Benchmark for BiMg2VO6 (Cmcm)

Density
- measured: 5.093 g/cm³ (single crystal, calculated from X-ray cell, single-crystal X-ray diffraction)
- calculated, r²SCAN+rVV10: 5.14 g/cm³
- calculated, DFT (r2SCAN): 5.07 g/cm³
- calculated, r²SCANh: 5.11 g/cm³
- calculated, hybrid DFT (HSE06): 5.04 g/cm³